{"formula": "ScFeRh4Al2", "sg": "P4/mmm", "xc": "r²SCAN", "resistivity times mean free path along worst axis [×10⁻¹⁶ Ω m²]": 74.7}
{"formula": "Y8Ag2Ga", "sg": "C2/m", "xc": "r²SCAN", "resistivity times mean free path along worst axis [×10⁻¹⁶ Ω m²]": 50.6, "spin polarisation of current [%]": 22}
{"formula": "Ag₂Sr₃", "sg": "P4/mbm", "xc": "r²SCAN", "resistivity times mean free path along worst axis [×10⁻¹⁶ Ω m²]": 28.5}
{"formula": "Ga₂Mg₅Sr", "sg": "Immm", "xc": "r²SCAN", "resistivity times mean free path along worst axis [×10⁻¹⁶ Ω m²]": 18.9}
{"formula": "Rh₅CoMo₂", "sg": "Amm2", "xc": "r²SCAN", "resistivity times mean free path along worst axis [×10⁻¹⁶ Ω m²]": 22.0}
{"formula": "TiNb14In", "sg": "P4/mmm", "xc": "r²SCAN", "resistivity times mean free path along worst axis [×10⁻¹⁶ Ω m²]": 8.54}
{"formula": "AlAu₄Cu₂Y", "sg": "R3̄m", "xc": "r²SCAN", "resistivity times mean free path along worst axis [×10⁻¹⁶ Ω m²]": 15.8}
{"formula": "Al₉Ni₂Mg", "sg": "I4₁/amd", "xc": "r²SCAN", "resistivity times mean free path along worst axis [×10⁻¹⁶ Ω m²]": 23.6}
{"formula": "BaAg6Cl12", "sg": "R-3", "xc": "r²SCAN+rVV10", "resistivity times mean free path along worst axis [×10⁻¹⁶ Ω m²]": 71.4}
{"formula": "PtNi₈P₂", "sg": "Cm", "xc": "r²SCAN", "resistivity times mean free path along worst axis [×10⁻¹⁶ Ω m²]": 22.9}
{"formula": "Ru₄Zr₃Sc", "sg": "R3̄m", "xc": "r²SCAN", "resistivity times mean free path along worst axis [×10⁻¹⁶ Ω m²]": 15.8}
{"formula": "Sr2MnPd3Sn4", "sg": "P-4m2", "xc": "r²SCAN", "resistivity times mean free path along worst axis [×10⁻¹⁶ Ω m²]": 66.6}